Simulation summary

Li at an interstitial site in 3C-carborundum (charge state +1, free-carrier scattering neglected, defect concentration 1 × 10²⁰ cm⁻³, T = 300 K, RTA) was studied in HSE06 (partly with r2SCAN force constants) + T-matrix and Boltzmann transport (remark: the same calculation in r2SCAN missed its lab check on dopants that give free carriers; the defect's scattering is probably a little low; may not be converged in the phonon mesh), where its upper cutoff frequency for 50% of the cumulative phonon thermal conductivity equals 4.5 THz and its phonon mean free path at 50% cumulative thermal conductivity equals 800 nm.